HSE06 gives ordered MgGe2TeS0.5Se1.5 [Cm] (remark: doubtful: it includes the strain energy of another functional's geometry) a ΔE_mix vs. Cm Mg2Ge4S3Se3 and Cm Mg2Ge4Te3Se3 of -10.74 meV/atom.

TM gives ordered MgGe2Te0.5SSe1.5 [Cm] (remark: doubtful: it includes the strain energy of another functional's geometry) a ΔE_mix vs. Cm Mg2Ge4S3Se3 and Cm Mg2Ge4Te3Se3 of 7.955 meV/atom.